Calculations on CsScP2Se6 in P312 with r²SCAN yield a calculated E_g^dir of 2.62 eV.
With HSE, we obtain for SiC (silicon carbide) in Pm-3n a calculated E_g^dir of 3.05 eV, a D_calc of 2.66 g/cm³ and an E_hull (compound itself excluded from the hull) of 248 meV/atom. In the lab, SiC (3C, F-43m) shows a smallest direct gap of 6.0 eV (298 K). In the lab, SiC (moissanite, P63mc) shows a density of 3.22 g/cm³ (synthetic).
With HSE, we obtain for BaW6Br3Cl11 in R3 a calculated E_g^dir of 4.37 eV and a calculated band gap in the presence of spin-orbit coupling of 4.11 eV.
With r²SCAN, we obtain for PbSi2O6 in P-31m a calculated E_g^dir of 1.75 eV.
With HSE, we obtain for Mg4SbBr5 in I41/amd a calculated E_g^dir of 2.45 eV.
Calculations on HfW2O8 in P-3m1 with HSE yield a calculated E_g^dir of 5.25 eV.
Calculations on Ag2GaBTe4 in I-4 with HSE yield a calculated E_g^dir of 1.59 eV.
With HSE, we obtain for AgCu2TaS4 in P-42m a calculated E_g^dir of 3.32 eV.
With r2SCAN0, we obtain for Ca9Hg11O20 in P-1 a calculated E_g^dir of 4.90 eV and a D_calc of 5.54 g/cm³.
Calculations on AlGe8Sb in Pmn21 with HSE yield a calculated E_g^dir of 0.69 eV.
With HSE, we obtain for Si3C2S2 in P-4m2 a calculated E_g^dir of 1.23 eV.
Calculations on InGaMoO6 in P321 with HSE yield a calculated E_g^dir of 3.39 eV.
With r2SCAN+rVV10, we obtain for Tl2SiS4 in P-1 a calculated E_g^dir of 2.36 eV.
Calculations on RbInI2 in Pnma with HSE06+D3 yield a calculated E_g^dir of 1.36 eV and a D_calc of 4.51 g/cm³.
With HSE, we obtain for CdZnTeS in R3m a calculated E_g^dir of 1.47 eV, a D_calc of 5.16 g/cm³ and an E_hull (compound itself excluded from the hull) of 76 meV/atom.
With HSE, we obtain for LiAgAl2Te4 in I-4 a calculated E_g^dir of 2.72 eV and a calculated band gap in the presence of spin-orbit coupling of 2.49 eV.